| Formula | Case | Method | Valence band maximum below the vacuum level [eV] |
|---|---|---|---|
| AuCoF<sub>6</sub> | Co-site Rh (RhCo) in a sheet, substitution level 1/4 | HSE06 | 8.64 |